First-principles data

We ran r²SCAN on Pd5Ga3 (#65) and found that its Fermi-level density of states is 0.34 per eV per atom.
When Sc3As2Te (P63/mmc) is calculated with r²SCAN, the mean Sc Bader volume is 11.5 Å^3, the mean As Bader volume is 30.7 Å^3 and the mean Te Bader volume is 36.5 Å^3.
We ran r2SCAN + SOC on C12H8Cl2N2 (P21/c) and found that its magnitude of the valence-band spin splitting is 0.00 meV, its linear spin-splitting coefficient for holes is 0.00 eV Å, its energy separation of the spin-split conduction bands is 0.00 meV and its linear spin-splitting coefficient of the conduction band is 0.00 eV Å.
When TbPdSn (Pnma) is calculated with r²SCAN, the enthalpy of formation is -0.99 eV atom⁻¹.
When K2TiSnO4 (#59) is calculated with r2SCAN + SOC, the magnitude of the valence-band spin splitting is 0.00 meV, the linear spin-splitting coefficient for holes is 0.00 eV Å, the energy separation of the spin-split conduction bands is 0.00 meV and the linear spin-splitting coefficient of the conduction band is 0.00 eV Å.
We ran r²SCAN on YMn4Si2 (#65) and found that its average Bader charge of Y is 1.68 e, its average Bader charge of Mn is 0.11 e and its average Bader charge of Si is -1.05 e.
When LuBiO3 (R3c) is calculated with r2SCAN + SOC, the magnitude of the valence-band spin splitting is 30 meV, the energy separation of the spin-split conduction bands is 280 meV and the linear spin-splitting coefficient of the conduction band is 1.1 eV Å.
We ran r²SCAN on BaAgGa (#198) and found that its elastic stiffness C11 is 54.2 GPa, its elastic stiffness C12 is 36.3 GPa and its elastic stiffness C44 is 17.7 GPa.
When NiPdZn2 (#225) is calculated with r²SCAN, the enthalpy of formation is -0.37 eV atom⁻¹.
We ran r²SCAN on LaCo2Sb2 (#139) and found that its La 5d partial density of states at the Fermi level per eV per La atom is 0.37, its La 4f partial density of states at the Fermi level per eV per La atom is 0.10, its Co 3d partial density of states at the Fermi level per eV per Co atom is 0.53, its Sb 5s partial density of states at the Fermi level per eV per Sb atom is 0.022 and its Sb 5p partial density of states at the Fermi level per eV per Sb atom is 0.16.
When FeRhF6 (#148) is calculated with r2SCAN+U, the shear elastic modulus is 37.5 GPa, the E-modulus is 87.3 GPa, the Poisson ratio is 0.16, the mass per unit volume is 4.68 g/cm3, the bulk modulus is 39.2 GPa and the universal elastic anisotropy (AU) is 3.3.
We ran HSE06 on marrite (AgPbAsS3) and found that its computed smallest valence-to-conduction band separation at the same k-point is 2.09 eV, its computed electronic band gap Eg with SOC included is 1.84 eV and its computed minimum direct band gap with spin-orbit coupling is 1.86 eV.
When BaSrZrNbO6 (#216) is calculated with r²SCAN, the L* (CIELAB colour) is 27, the CIELAB a* is -6, the CIELAB b* is -12 and the chroma in the CIE L*a*b* colour space is 13.
When Li3OsO4 (P2/c) is calculated with r²SCAN, the cell volume per atom is 9.0 A^3/atom.
We ran r²SCAN on Zr2Ti5Ni2Zn (#127) and found that its average Bader charge of Zr is 0.71 e, its average Bader charge of Ti is 0.89 e, its average Bader charge of Ni is -2.13 e and its average Bader charge of Zn is -1.59 e.
We ran r2SCAN+rVV10 on Na2TlYBr6 (#146) and found that its electron effective mass for density of states calculations is 9.0 mₑ, its 300 K effective density of conduction-band states NC is 6.8e+20 per cm³, its energy separation between the two lowest conduction bands is 0.01 eV, its effective hole mass is 3.7 mₑ, its density of states effective mass of holes is 8.2 mₑ and its hole effective density of states (Nv) at 300 K is 5.9e+20 per cm³.
When Rb2MgPu2Se6 (#12) is calculated with r2SCAN+rVV10, the mean Rb Bader volume is 29.2 Å^3, the mean Mg Bader volume is 6.5 Å^3, the mean Pu Bader volume is 19.9 Å^3 and the mean Se Bader volume is 38.4 Å^3.
We ran r2SCAN+rVV10 on Ca4SbTe2I (#139) and found that its average Bader charge of Ca is 1.46 e, its average Bader charge of Sb is -1.97 e, its average Bader charge of Te is -1.50 e and its average Bader charge of I is -0.88 e.
We ran r²SCAN on Sr2Rh5B2 (R-3m) and found that its resistivity × MFP, worst axis is 18.6 ×10⁻¹⁶ Ω m².
We ran r2SCAN+rVV10 on Al(SeH)Se (#6) and found that its Vzz at the Al nucleus is -2.02 ×10²¹ V/m², its EFG asymmetry parameter η at the Al site is 0.56, its modulus of the aluminum nuclear quadrupole coupling e²Qq/h is 7.17 MHz and its highest nuclear quadrupole resonance frequency of aluminum is 2.04 MHz.
When PtAgAu2 (P4/mmm) is calculated with r²SCAN, the L* (CIELAB colour) is 82, the CIELAB a* is 0.00, the CIELAB b* is 5 and the chroma in the CIE L*a*b* colour space is 5.
We ran r2SCAN+rVV10 on C7H5Cl2O2Re (#11) and found that its enthalpy of formation is -0.32 eV atom⁻¹.
We ran r²SCAN on Zr6Fe5Co (#71) and found that its Vzz at the Co nucleus is -1.05 ×10²¹ V/m², its EFG asymmetry parameter η at the Co site is 0.11, its modulus of the cobalt nuclear quadrupole coupling e²Qq/h is 10.7 MHz and its highest nuclear quadrupole resonance frequency of cobalt is 2.29 MHz.
When SrAu3Sn (#107) is calculated with r²SCAN, the 5d-projected electron count per Au site in the occupied bands is 9.8, the occupied Au 5d band centre relative to EF is -4.59 eV, the 5s-projected electron count per Sn site in the occupied bands is 1.6, the occupied Sn 5s band centre relative to EF is -7.73 eV, the 5p-projected electron count per Sn site in the occupied bands is 3.3 and the occupied Sn 5p band centre relative to EF is -3.17 eV.
We ran r²SCAN on Sc2HfNi (#63) and found that its Im ε_inter at ħω = 0.5 eV is 58, its Im ε_inter at ħω = 0.75 eV is 46, its Im ε_inter at ħω = 1 eV is 32, its Im ε_inter at ħω = 1.25 eV is 25, its Im ε_inter at ħω = 1.5 eV is 24 and its Im ε_inter at ħω = 2 eV is 17.
When C21H16N2O (#9) is calculated with r2SCAN+rVV10, the E above hull is 152 meV per atom, the cohesion energy is 5.36 eV atom⁻¹ and the mass per unit volume is 1.44 g/cm3.
We ran r²SCAN on calcium magnesium nitride (CaMg2N2) (#164) and found that its B/G is 1.35, its vl is 8.62 km s⁻¹, its S-wave velocity VS is 5.26 km s⁻¹, its Debye velocity is 5.81 km s⁻¹, its Debye temp. is 735 K and its amorphous limit of the lattice thermal conductivity is 1.9 W m-1 K-1.
When Ni3Pt13 (#38) is calculated with r²SCAN, the enthalpy of formation is -0.06 eV atom⁻¹.
We ran r2SCAN+rVV10 on C10H8CdCl2N2 (#50) and found that its B/G is 3.46, its vl is 3.97 km s⁻¹, its S-wave velocity VS is 1.81 km s⁻¹, its Debye velocity is 2.04 km s⁻¹, its Debye temp. is 271 K and its amorphous limit of the lattice thermal conductivity is 0.84 W m-1 K-1.
When Ba3Au2P4 (C2/m) is calculated with r2SCAN+rVV10, the R(450 nm) is 35 %, the R(550 nm) is 38 %, the R(633 nm) is 37 % and the R(650 nm) is 37 %.
We ran r2SCAN+rVV10 on C4H12Cl9NW3 (#164) and found that its E above hull is 74 meV per atom, its cohesion energy is 4.04 eV atom⁻¹, its mass per unit volume is 3.77 g/cm3 and its DFT+SOC formation energy is -0.566 eV atom⁻¹.
We ran r²SCAN on AgSe2 (#58) and found that its Im ε_inter at ħω = 0.5 eV is 13, its Im ε_inter at ħω = 0.75 eV is 13, its Im ε_inter at ħω = 1 eV is 6.8, its Im ε_inter at ħω = 1.25 eV is 3.4, its Im ε_inter at ħω = 1.5 eV is 2.6 and its Im ε_inter at ħω = 2 eV is 2.4.